According to r2SCAN-D4//ωB97X-D3(BJ), the vapor-phase conversion of Zn(CH3)2 and SiH2Cl2 into Zn(CH3)Cl and SiH2ClCH3 by exchange of ligands (remark: not checked against measurements) has an activation enthalpy at 298 K (from separated reactants, singlet path) of 87.2 kJ/mol.

At the PBE0-D3(BJ) level, the gas-phase reaction In(NEt2)3 + H2O → In(NEt2)2(OH) + HNEt2 (remark: not checked against measurements; the saddle lies below the separated products; the reactants first form a complex; the barrier from the reactants' complex may be much higher) shows an activation enthalpy at 298 K (one step, from separated reactants) of -55.0 kJ/mol and an activation entropy at 298 K and 1 bar (one step, from separated reactants) of -170 J/(mol K).

At the ωB97M-V//PBE0-D3(BJ) level, the gas-phase reaction Al(CH3)Cl2 → AlCl + CH3Cl (remark: this method missed its lab check on main-group barriers; the program warned about an electronic state) shows an activation enthalpy at 298 K (one step) of 433.0 kJ/mol.

At the PW6B95-D3(BJ)//ωB97X-D3(BJ) level, the gas-phase protolysis Ru(EtCp)(dmpd) + HCl → Ru(dmpd)Cl + EtCpH (EtCpH: 1-ethylcyclopentadiene, dmpd: 2,4-dimethylpentadienyl) (remark: the same calculation in ωB97M-V missed its lab check on activation energies; the saddle lies below the separated products) shows an activation enthalpy at 298 K (from separated reactants, singlet path) of 103.7 kJ/mol.

At the ωB97M(2)//PBE0-D3(BJ) level, the gas-phase reaction Bi(OtBu)3 → Bi(OH)(OtBu)2 + Me2C=CH2 (remark: not checked against measurements) shows an activation enthalpy at 298 K (one step) of 230.7 kJ/mol.

According to PBE0-D3(BJ)//ωB97X-D3(BJ), the gas-phase protolysis Ni(CH2CHCH2)Cp + HI → NiCpI + CH3CHCH2 (remark: the same calculation in ωB97M-V missed its lab check on activation energies) has an activation enthalpy at 298 K (from separated reactants, triplet path) of 57.8 kJ/mol.

According to PW6B95-D3(BJ)//ωB97X-D3(BJ), the gas-phase oxidative addition WCp2 + H2 → WH2Cp2 (remark: the same calculation in ωB97M-V missed its lab check on activation energies; strong spin-orbit coupling is left out) has an activation enthalpy at 298 K (from separated reactants, triplet path) of 68.5 kJ/mol.

At the PBE0-D3(BJ) level, the gas-phase reaction Zr(NMe2)4 + H2S → Zr(NMe2)3(SH) + HNMe2 (remark: not checked against measurements; the reactants first form a complex; the barrier from the reactants' complex may be much higher) shows an activation enthalpy at 298 K (one step, from separated reactants) of -14.8 kJ/mol and an activation entropy at 298 K and 1 bar (one step, from separated reactants) of -157 J/(mol K).

According to ωB97M(2)//PBE0-D3(BJ), the gas-phase reaction RuBr3 + SiH4 → RuHBr2 + SiH3Br (remark: not checked against measurements; oxidative addition wasn't searched) has an activation enthalpy at 298 K (one step, from separated reactants) of 4.0 kJ/mol.

At the ωB97M-V//ωB97X-D3(BJ) (ωB97X-V for some structures) level, the gas-phase protolysis Ru(C2H5)Cp(CO)2 + HCOOH → Ru(C2H5)(HCOO)(CO)2 + CpH (remark: this method missed its lab check on activation energies) shows an activation enthalpy at 298 K (from separated reactants, singlet path) of 139.6 kJ/mol.

According to ωB97M(2)//PBE0-D3(BJ), the gas-phase reaction Sc(N(CH3)2)3 → Sc(CH3NCH2)(N(CH3)2) + HN(CH3)2 (remark: the same calculation in ωB97M-V missed its lab check on main-group barriers; the saddle lies below the separated products) has an activation enthalpy at 298 K (one step) of 156.0 kJ/mol.

According to CCSD(T)//PBE0-D3(BJ), the gas-phase reaction Si(NEtMe)(OMe)3 → SiH(OMe)3 + MeN=CHMe (remark: not checked against measurements) has an activation enthalpy at 298 K (one step) of 309.0 kJ/mol.

According to ωB97M-V//ωB97X-D3(BJ), SiF4 + SiH4 → SiH3SiF3 + HF (silylation, gas phase) (remark: not checked against measurements) has an activation enthalpy at 298 K (from separated reactants, singlet path) of 289.7 kJ/mol.

At the PBE0-D3(BJ)//ωB97X-D3(BJ) level, the oxidative addition PtCl2(CO)(g) + CH3OH(g) → PtH(CH3O)Cl2(CO)(g) (remark: the same calculation in ωB97M-V missed its lab check on activation energies) shows an activation enthalpy at 298 K (from separated reactants, singlet path) of 66.8 kJ/mol.

At the r2SCAN-D4//PBE0-D3(BJ) level, the gas-phase reaction Ti(iPr)Cl3 → TiHCl3 + propene (remark: not checked against measurements; the saddle lies below the separated products) shows an activation enthalpy at 298 K (one step) of 133.8 kJ/mol.

At the PBE0-D3(BJ) level, the gas-phase reaction Mn(EtCp)2 + HF → Mn(EtCp)F + EtCpH (remark: not checked against measurements; a ground state's spin is unsure; the products need a change of spin; the barrier from the reactants' complex may be much higher) shows an activation enthalpy at 298 K (one step, from separated reactants) of 113.4 kJ/mol and an activation entropy at 298 K and 1 bar (one step, from separated reactants) of -127 J/(mol K).

At the ωB97M-V//PBE0-D3(BJ) level, the gas-phase reaction Ti(C5Me5)(OMe)3 + H2 → Ti(C5Me5)H(OMe)2 + MeOH (remark: not checked against measurements) shows an activation enthalpy at 298 K (one step, from separated reactants) of 130.2 kJ/mol, a Gibbs energy of activation at 298 K and 1 bar (one step, from separated reactants) of 169 kJ/mol, a Gibbs energy of activation at 500 K and 1 bar (one step, from separated reactants) of 195 kJ/mol and a Gibbs energy of activation at 700 K and 1 bar (one step, from separated reactants) of 222 kJ/mol.

According to PW6B95-D3(BJ)//ωB97X-D3(BJ), the formation of Nb(CH3O)4(HCHO) and H2 from Nb(CH3O)5 and a free H atom via gas-phase abstraction (remark: the same calculation in ωB97M-V missed its lab check on activation energies) has an activation enthalpy at 298 K (from separated reactants, doublet path) of 10.1 kJ/mol.

At the r2SCAN-D4//PBE0-D3(BJ) level, the gas-phase reaction Hf(NiPr2)(OMe)3 → HfH(OMe)3 + iPrN=CMe2 (remark: not checked against measurements; the saddle lies below the separated products) shows an activation enthalpy at 298 K (one step) of 152.1 kJ/mol.

According to ωB97M-V//PBE0-D3(BJ), the gas-phase reaction P(NEt2)3 + NH3 → P(NH2)(NEt2)2 + HNEt2 (remark: not checked against measurements; the barrier from the reactants' complex may be much higher) has an activation enthalpy at 298 K (one step, from separated reactants) of 210.3 kJ/mol, a Gibbs energy of activation at 298 K and 1 bar (one step, from separated reactants) of 261 kJ/mol, a Gibbs energy of activation at 500 K and 1 bar (one step, from separated reactants) of 294 kJ/mol and a Gibbs energy of activation at 700 K and 1 bar (one step, from separated reactants) of 325 kJ/mol.

At the ωB97M(2)//PBE0-D3(BJ) level, the gas-phase reaction Mg(OiPr)2 + H2O → Mg(OH)(OiPr) + iPrOH (remark: not checked against measurements; the saddle lies below the separated products; the reactants first form a complex; the barrier from the reactants' complex may be much higher) shows an activation enthalpy at 298 K (one step, from separated reactants) of -79.5 kJ/mol.

According to CCSD(T)//ωB97X-D3(BJ), the protolytic elimination of HCl from SiH2Cl2 + CH3OH to form SiH2ClOCH3 in the gas phase (remark: the same calculation in ωB97M-V missed its lab check on activation energies; part of the path wasn't followed, so the barrier may be higher) has an activation enthalpy at 298 K (from separated reactants, singlet path) of 40.2 kJ/mol.

At the r2SCAN-D4//PBE0-D3(BJ) level, the gas-phase reaction Nb((CH3)3CN)(N(CH3)2)3 → Nb((CH3)3CN)(CH3NCH2)(N(CH3)2) + HN(CH3)2 (remark: the same calculation in ωB97M-V missed its lab check on main-group barriers; the saddle lies below the separated products) shows an activation enthalpy at 298 K (one step) of 135.8 kJ/mol.

At the ωB97M-V//PBE0-D3(BJ) level, the gas-phase reaction Ti(OMe)4 + SiH4 → TiH(OMe)3 + SiH3(OMe) (remark: not checked against measurements; the saddle lies below the separated products; a lower saddle may have been missed) shows an activation enthalpy at 298 K (one step, from separated reactants) of 48.6 kJ/mol, a Gibbs energy of activation at 298 K and 1 bar (one step, from separated reactants) of 98 kJ/mol, a Gibbs energy of activation at 500 K and 1 bar (one step, from separated reactants) of 131 kJ/mol and a Gibbs energy of activation at 700 K and 1 bar (one step, from separated reactants) of 163 kJ/mol.

According to CCSD(T)//PBE0-D3(BJ), the gas-phase reaction P(tBu)3 → PH(tBu)2 + Me2C=CH2 (remark: not checked against measurements) has an activation enthalpy at 298 K (one step) of 279.6 kJ/mol.

At the CCSD(T)//PBE0-D3(BJ) level, the gas-phase reaction Te(OEt)2 → TeH(OEt) + MeCHO (remark: not checked against measurements) shows an activation enthalpy at 298 K (one step) of 187.4 kJ/mol.

At the ωB97M(2)//PBE0-D3(BJ) level, the gas-phase reaction AlMe3 + NH3 → AlMe2(NH2) + CH4 (remark: not checked against measurements; the barrier from the reactants' complex may be much higher) shows an activation enthalpy at 298 K (one step, from separated reactants) of 21.1 kJ/mol.

According to PW6B95-D3(BJ)//ωB97X-D3(BJ), the gas-phase reaction Si(CH3)3(OCH3) + Si(CH3)(OSiH3)3 → Si(CH3)4 + Si(OCH3)(OSiH3)3 (second reactant: a molecular model of a methyl; surface modeled: a low-k organosilicate) (remark: not checked against measurements) has an activation enthalpy at 298 K (from separated reactants, singlet path) of 213.7 kJ/mol.

According to r2SCAN+rVV10//PBE0-D3(BJ), the gas-phase reaction AlH2(iPr-amd) → AlH2(CH3) + CH3CH(CH3)NCNCH(CH3)CH3 (iPr-amd: N,N'-diisopropylacetamidinate) (remark: the same calculation in ωB97M-V missed its lab check on main-group barriers; the saddle lies below the separated products; a bond opens before this saddle, over an unknown barrier) has an activation enthalpy at 298 K (one step) of 230.3 kJ/mol.

At the r2SCAN-D4//PBE0-D3(BJ) level, the gas-phase reaction Ta(NMe2)5 + H2O → Ta(NMe2)4(OH) + HNMe2 (remark: not checked against measurements; the reactants first form a complex; the barrier from the reactants' complex may be much higher) shows an activation enthalpy at 298 K (one step, from separated reactants) of -17.7 kJ/mol.

According to ωB97M(2)//PBE0-D3(BJ), the gas-phase reaction GeMe3(NHMe) → GeHMe3 + HN=CH2 (remark: not checked against measurements) has an activation enthalpy at 298 K (one step) of 321.2 kJ/mol.

According to ωB97M(2)//PBE0-D3(BJ), the gas-phase reaction B(OEt)3 + NH3 → B(NH2)(OEt)2 + EtOH (remark: not checked against measurements; the barrier from the reactants' complex may be much higher) has an activation enthalpy at 298 K (one step, from separated reactants) of 104.6 kJ/mol.